First-principles data

Calculations on electron carriers in cryolite-type Na3AlH6 with HSE06 with spin–orbit coupling yield a highest power factor over relaxation time (with a coefficient of at least 100 microvolt per K, 600 K) of 7.3 ×10¹⁰ W/(m K² s) and a highest power factor over relaxation time (with a coefficient of at least 100 microvolt per K, 900 K) of 15 ×10¹⁰ W/(m K² s). With r²SCAN, we obtain for YAgSeS [P21] a highest phonon frequency of 312 cm-1, a highest longitudinal phonon frequency at gamma of 312 cm-1, a mean phonon frequency of 142 cm-1, a Debye temperature of the mean phonon frequency of 272 K, a widest phonon gap of 0 cm-1 and a zero point energy of 26.4 meV/atom. With r²SCAN, we obtain for wurtzite-derived ZnSiN2 an electronic permittivity of 4.80, an ionic permittivity of 4.56, a refractive index of 2.19, a birefringence of 0.040, a reflectance below the gap of 0.139 and an electronic polarisability of 5.48 Å³ per formula unit. Experimentally, ZnSiN2 (Pna21) has a refractive index of 2.179 (film, at 676.4 nm, in the basal plane, TE min guided mode, assumed to be n_x). Calculations on cubic diamond (C) (at 300 K) with r²SCAN yield a lattice thermal conductivity of 2300 W/(m K), an isotopically pure lattice thermal conductivity of 3300 W/(m K), a lattice thermal conductivity in 100 nm grains of 310 W/(m K), a lattice thermal diffusivity of 1300 mm²/s, an isochoric heat capacity of 1.81 MJ/(m³ K) and a heat capacity weighted anharmonic linewidth percent of frequency of 0.026. In experiments on it, the thermal conductivity is 2000 W/(m K) (diamond, type I).